DFT results

| formula | space group | functional | result |
|---|---|---|---|
| Hg2Sb3Br | C2/c | r2SCAN + SOC | valence-band spin splitting 0.00 meV; linear-in-k valence-band spin-splitting parameter 0.00 eV Å; spin splitting ΔCB 0.00 meV; spin-splitting coefficient αCB 0.00 eV Å |
| AgMgLa3 | Cmcm | r²SCAN | closest La–Mg contact distance 3.32 angstrom; closest La–Ag contact distance 3.34 angstrom |
| InKSi2O6 | C2/c | HSE | calculated lowest direct bandgap 5.52 eV; calculated fundamental gap including spin–orbit effects 5.49 eV |
| MoSc2B6 | P6/mmm | r²SCAN | volume 9.3 A^3/atom |
| AgCs2Cl3 | Pnma | r2SCAN+rVV10 | linear pressure coefficient of Eg 96.9 meV/GPa; calculated band-gap deformation potential dE_g/d ln V -1.84 eV; calculated direct band gap deformation potential ∂Eg,dir/∂ln V -1.84 eV; K 18.9 GPa |
| Cu2Pd5Mg | I4/mmm | r²SCAN | Re(ε) at 633 nm -9.3; imaginary part of the dielectric function at 633 nm 15 |
| In2AuAg8 | C2/m | r²SCAN | 4d orbital population per Ag atom (occupied states) 9.8; EF-referenced center of mass of the occupied Ag 4d partial DOS -4.94 eV; 5d orbital population per Au atom (occupied states) 9.8; EF-referenced center of mass of the occupied Au 5d partial DOS -4.25 eV; 5s orbital population per In atom (occupied states) 1.4; EF-referenced center of mass of the occupied In 5s partial DOS -5.81 eV |
| C17H17ClN2O | P-1 | r2SCAN+rVV10 | electron m* at 13° relative to [111] 5.3 m_0; electron m* at 29° relative to [10−1] 10 m_0; electron m* at 23° relative to [1−10] 32 m_0 |
| C11H11BrN2O2S | P-1 | r2SCAN+rVV10 | elastic stiffness C24 3.6 GPa; elastic stiffness C25 -1.2 GPa; elastic stiffness C26 -6.4 GPa; elastic stiffness C34 -1.2 GPa; elastic stiffness C35 0.6 GPa; elastic stiffness C36 0.9 GPa |
| ZnCuNaF6 | P-31c | r²SCAN | closest Cu–F contact distance 1.89 angstrom; closest Zn–F contact distance 2.03 angstrom; closest Na–F contact distance 2.32 angstrom |
| Y4FeGa12 | Im-3m | r²SCAN | mean Bader basin volume V_Bader of Y 15.4 Å³; mean Bader basin volume V_Bader of Fe 14.9 Å³; mean Bader basin volume V_Bader of Ga 19.7 Å³ |
| TmBi2O4Br | P4/mmm | r²SCAN | 5d orbital population per Tm atom (occupied states) 1.1; occupied Tm 5d band center relative to the valence band maximum -3.18 eV; 6s orbital population per Bi atom (occupied states) 1.7; occupied Bi 6s band center relative to the valence band maximum -8.33 eV; 6p orbital population per Bi atom (occupied states) 1.4; occupied Bi 6p band center relative to the valence band maximum -3.55 eV |
| GaZnTm | P63/mmc | r²SCAN | absolute value of eQV_zz/h at the gallium nucleus 18.7 MHz; highest zero-field quadrupole resonance frequency of the Ga nuclei 9.34 MHz |
| CuPdCa2 | P21/m | r²SCAN | (ρλ)_max (worst transport axis) 29.3 ×10⁻¹⁶ Ω m² |
| ordered ZnTe0.2Se0.8 | I-4m2 | r²SCAN | elastic stiffness C11 108 GPa; elastic stiffness C12 28.1 GPa; elastic stiffness C13 49.4 GPa; elastic stiffness C33 84.4 GPa; elastic stiffness C44 39.1 GPa; elastic stiffness C66 18.5 GPa |
| C15H12S4 | P21212 | r2SCAN+rVV10 | elastic stiffness C11 24.7 GPa; elastic stiffness C12 5.6 GPa; elastic stiffness C13 8.7 GPa; elastic stiffness C22 19.2 GPa; elastic stiffness C23 10.9 GPa; elastic stiffness C33 13.4 GPa |